Calculated properties

| Formula | Symmetry | Case | Theory | Remark | Result | observed |
|---|---|---|---|---|---|---|
| CaMnSn | P4/nmm | - | r²SCAN | - | shear elastic modulus 34 GPa; Young's modulus 83 GPa | - |
| Co3GeSi5 | #156 | wavelength: 555, thickness: 10 | GGA-PBEsol | - | lowest principal plasma energy 5.55 eV; intermediate-to-maximum principal plasma frequency ratio 1; power reflection coefficient at 555 nm 34 %; −Re(ε)/Im(ε) at a wavelength of 555 nm 0.00; L* 65; a* (CIE 1976 L*a*b*) -1 | - |
| GaCoMg2Ge2 | #49 | without spin polarization | r²SCAN | - | ρ_calc 5.35 g/cm³; density of states at the Fermi energy 0.469 per eV per atom | - |
| V2Ru4ZnSn | P4/mmm | (100) surface | r²SCAN | - | surface formation energy 2.32 J m⁻² | - |
| Rb2Bi | Pnma | - | r²SCAN | - | shear elastic modulus 5 GPa; Young's modulus 14 GPa | - |
| PdGeO4 | #65 | - | r²SCAN | - | net magnetization 0.00 μB per atom | - |
| NiMg3O4 | #123 | temperature: 300, grain: 20 | Boltzmann equation in PET-OMat, on a structure that the potential relaxed and DFT didn't | - | direction-averaged lattice thermal conductivity at 300 K from the phonon BTE with a machine-learning interatomic potential 24.88 W/(m·K); lattice thermal conductivity along the most conductive direction at 300 K from the Boltzmann transport equation with a machine-learned potential 26.00 W/(m·K); lowest principal lattice thermal conductivity (LTC) at 300 K from a phonon BTE calculation with a machine learning potential (MLP) 22.64 W/(m·K); highest-to-lowest directional ratio of lattice thermal conductivity κl at 300 K obtained by solving the BTE with a machine learning potential (MLP) 1.15; isotopically pure mean κL at 300 K (MLIP, BTE) 26.10 W/(m·K); MLIP-BTE average phonon linewidth normalized by frequency at 300 K 1.17 % | - |
| Cu2Mn | #139 | - | r²SCAN | - | ΔHf -0.04 eV per atom | - |
| K2HfTe2Br | P-3m1 | - | r²SCAN+rVV10 | the magnetic order is undecided | largest atomic magnetic moment 0.10 μB; volume magnetization μ0M 0.01 T; absolute value of the spin polarization at EF 17 %; energy gain of the FM state over the most stable alternative spin configuration 1 meV per magnetic atom | - |
| L12 Ni3Mn | - | - | r²SCAN, Reuss's bound at 300 K | - | bulk modulus in the Reuss approximation at T = 300 K from the r2SCAN meta-GGA 178.8 GPa | - |
| ZnAs2 (zinc diarsenide) | #92 | temperature: 300 | r²SCAN+rVV10 | - | lattice thermal conductivity κL in the c direction at 300 K from the phonon BTE with the r2SCAN functional 9.43 W/(m·K) | - |
| Ta2O5 (tantala) | #12 | - | HSE | - | calculated band gap Eg 3.88 eV | Ta2O5 (phase not stated): band gap 3.9 eV |